{"compound": "α2-Ti3Al(10-10) on tantalum nitride (11-20) [P-62m]", "method": "r²SCAN+rVV10", "shortest distance across [Å]": 2.02}
{"compound": "F-43m GaP(110) on P3221 SiO2(10-10)", "method": "r²SCAN+rVV10", "shortest distance across [Å]": 1.85}
{"compound": "tetragonal tin(100) on orthorhombic barium metasilicate (001)", "method": "r²SCAN+rVV10", "shortest distance across [Å]": 2.33, "interface dipole [eV]": 2.04}
{"compound": "fcc silver(100) on monoclinic scandium disilicate (110), lattice match 3", "method": "r²SCAN+rVV10", "shortest distance across [Å]": 2.40, "interface dipole [eV]": 0.266}
{"compound": "P4/mmm Ba2Nb5O9(001) on I4/mmm K2MgH4(001)", "method": "r²SCAN+rVV10", "shortest distance across [Å]": 2.02, "interface dipole [eV]": 1.72}
{"compound": "fcc aluminum(100) on cubic cobalt(II) oxide (100)", "method": "r²SCAN+rVV10", "shortest distance across [Å]": 1.82, "interface dipole [eV]": 0.553}
{"compound": "tetragonal CoPt(101) on cubic boron arsenide (110)", "method": "r²SCAN+rVV10", "shortest distance across [Å]": 2.07, "interface dipole [eV]": 0.000380}
{"compound": "P-3m1 Ta2C(0001) on I-42d CuGaSe2(101)", "method": "r²SCAN+rVV10", "shortest distance across [Å]": 2.55, "interface dipole [eV]": -0.0819}